| formula | case | functional | remark | result |
|---|---|---|---|---|
| unsupported (110) nanosheet comprising 7 cationic layers of c-ZrO$_{2}$ (Fm-3m) | unpassivated, symmetry enforced | r²SCAN+rVV10 | the same calculation in HSE06 missed its lab check; keeps its phase only while its symmetry is held; the k-mesh can miss a band edge | ionization energy from the bulk VBM averaged over both surfaces 5.61 eV |
| free-standing (100) slab of polar orthorhombic (Pca21) HfO$_{2}$ with 6 cation layers | polar c direction, nothing adsorbed, each 51 Å² 1×2 cell with 1 O vacancy and 2 Al in place of Hf, Al in the top cation plane | one-shot HSE06 on r²SCAN+rVV10 orbitals and geometries | not checked against measurements; the doped film is only metastable; the k-mesh can miss a band edge | ionisation potential of the dopant-side surface 8.81 eV; IP (far surface) 8.36 eV; χ (dopant-side surface) 3.35 eV; electron affinity χ on the far side of the film 2.90 eV; computed energy band gap (counting any surface states) 5.5 eV |
| free-standing α-Al$_{2}$O$_{3}$ in the corundum structure (R$\bar{3}$c, (0001) slab, thickness = 8 cation layers) | indices based on a 4.8 × 4.8 × 13.0 Å unit cell, Cl substituted for 1 O per 20 Å² on each face, 2 Cl per O removed | one-shot HSE06 on r²SCAN+rVV10 orbitals and geometries | not checked against measurements; the k-mesh can miss a band edge | IP (average of both sides) 9.52 eV; mean of the top- and bottom-surface EAs 2.73 eV; computed energy band gap (counting any surface states) 6.8 eV |
| T-phase (P42/nmc) HfO$_{2}$ (100) film with 10 layers of metal ions and vacuum on both sides | clean slab, indexed to a 3.6 × 3.6 × 5.2 Å bulk cell | one-shot HSE06 on r²SCAN+rVV10 orbitals and geometries | not checked against measurements; it may have no barrier to the lower form; only metastable; the k-mesh can miss a band edge | IP (average of both sides) 6.96 eV; mean of the top- and bottom-surface EAs 1.85 eV; computed energy band gap (counting any surface states) 5.1 eV |
| free-standing (100) slab of polar orthorhombic (Pca21) ZrO$_{2}$ with 6 cation layers | Al-doped in the second cation plane, 2 Zr replaced and 1 O removed per 1×2 cell of 51 Å², no adsorbates, polar axis c | one-shot HSE06 on r²SCAN+rVV10 orbitals and geometries | not checked against measurements; the doped film is only metastable; the k-mesh can miss a band edge | ionisation potential of the dopant-side surface 8.19 eV; IP (far surface) 8.29 eV; χ (dopant-side surface) 3.03 eV; electron affinity χ on the far side of the film 3.13 eV; computed energy band gap (counting any surface states) 5.2 eV |
| free-standing wurtzite (P6_3mc) AlN(11$\bar{2}$0) slab with 10 cation layers | adsorbate density 1 HF/27 Å² on each face | one-shot HSE06 on r²SCAN+rVV10 orbitals and geometries | this method missed its lab check; sensitive to the arrangement of H; the k-mesh can miss a band edge | ionization energy from the bulk VBM averaged over both surfaces 7.88 eV |
| 10-cation-layer free-standing (110) slab of NaCl-type MgO (Fm-3m) | (2×2) surface cell of 50 Å², 5 HF adsorbed per side | r²SCAN+rVV10 | the same calculation in HSE06 missed its lab check; some molecules are loosely bound and turn easily; sensitive to the arrangement of H; the k-mesh can miss a band edge | ionization energy from the bulk VBM averaged over both surfaces 7.89 eV |
| M-phase (P21/c) HfO$_{2}$ ($\bar{1}$11) film with 6 layers of metal ions and vacuum on both sides | bare, doped with 1 Zr for Hf per 44 Å² cell, dopants in the second cation layer | one-shot HSE06 on r²SCAN+rVV10 orbitals and geometries | not checked against measurements; the k-mesh can miss a band edge | ionisation potential of the dopant-side surface 7.58 eV; IP (far surface) 7.60 eV; χ (dopant-side surface) 2.22 eV; electron affinity χ on the far side of the film 2.25 eV; computed energy band gap (counting any surface states) 5.3 eV |